Calculated properties

Calculations on Cu$_{2}$RaS$_{2}$ (I4/mmm) with HSEsol yield a calculated min. direct gap of 1.54 eV, a density ρ of 7.15 g/cm³ and an energy relative to competing phases of -28 meV/atom.

Calculations on Pt$_{3}$Cd$_{2}$Tl$_{2}$S$_{6}$ (R-3m) with hybrid DFT (HSE06) yield a calculated min. direct gap of 1.60 eV.

With r2SCAN+rVV10, we obtain for Cs2BeCrBr6 (P21/m) a calculated min. direct gap of 1.14 eV.

With hybrid DFT (HSE06), we obtain for Tl$_{2}$SBr$_{6}$ (Fm-3m) a calculated min. direct gap of 2.16 eV.

Calculations on MgLi$_{2}$Cl$_{4}$ (Imma) with DFT (PBE) yield a calculated min. direct gap of 5.38 eV.

When Ge2Sb2Te5 (P-3m1) is measured, the optical gap is 0.5 eV (hexagonal). With hybrid DFT (HSE06), we obtain for hexagonal Ge$_{2}$Sb$_{2}$Te$_{5}$ a calculated min. direct gap of 0.16 eV.

With r2SCANh, we obtain for BaBi2O4 (P63/mmc) a calculated min. direct gap of 3.79 eV, a density ρ of 7.20 g/cm³ and an energy relative to competing phases of 126 meV/atom.

Calculations on CdCaS$_{2}$ (F-43m) with hybrid DFT (HSE06) yield a calculated min. direct gap of 2.84 eV.

With hybrid DFT (HSE06), we obtain for Li7B4AsO12 (P2) a calculated min. direct gap of 4.51 eV.

Calculations on TaGaO$_{4}$ (I4$_{1}$md) with hybrid DFT (HSE06) yield a calculated min. direct gap of 4.05 eV.

Calculations on PbTeS$_{3}$ (Pnma) with hybrid DFT (HSE06) yield a calculated min. direct gap of 1.06 eV.

With r2SCAN+U, we obtain for Ni3UO6 (I4/mmm) a calculated min. direct gap of 0.67 eV.

With hybrid DFT (HSE06), we obtain for AlAsO$_{4}$ (I4$_{1}$md) a calculated min. direct gap of 2.90 eV.

With hybrid DFT (HSE06), we obtain for CdBiO$_{2}$Cl (P2$_{1}$/m) a calculated min. direct gap of 4.29 eV.

Calculations on YCa$_{2}$SbO$_{6}$ (P2$_{1}$/c) with hybrid DFT (HSE06) yield a calculated min. direct gap of 6.10 eV.

With hybrid DFT (HSE06), we obtain for ZrI$_{2}$Br (Amm2) a calculated min. direct gap of 1.14 eV, a density ρ of 3.94 g/cm³ and an energy relative to competing phases of 7 meV/atom.